formula, symmetry, case, functional, remark, result
In6PNAs2Sb2, Cm, -, vdW-DF, -, formation energy -0.1 eV atom⁻¹
indium gallium phosphide In4GaP5, R3m, "(11-20)-oriented surface, 4.1 Å film", GGA-PBE, doubtful: it includes the strain energy of another functional's geometry, surface energy 0.5 J/m^2
Ga3AsSb2, P3m1, "(11-20)-oriented surface, 8.5 Å film", PBE+D3, -, IP 4.6 eV
FeTi2S2Se2, C2/m, "(110) surface, 9.7 Å film", r2SCAN meta-GGA, doubtful, WF 4.8 eV
lautite (CuAsS), -, "(010)-oriented surface, 3.8 Å film", PBE+D3(BJ), -, EA 5.0 eV
platinum palladium silicide PtPdSi2, Pmn2_1, "Sb_Si (site 2 of 2), 25% Sb", r2SCAN meta-GGA, -, a 3.672 Å; lattice parameter b 5.760 Å; c-axis length 6.249 Å; average distance from the impurity site to the 8 nearest atoms 2.819 Å; volume change per atom 10.51 %
rutile MgF2, P42/mnm, "In substituting for Mg, 1 in 8", r2SCAN meta-GGA, doubtful, maximum spin magnetic moment on a single atom 0.178 Bohr magnetons
CuFeOSe, P3m1, "(11-20)-oriented surface, 3.5 Å film", GGA-PBE, not the ground state, theoretical energy band gap 0.0 eV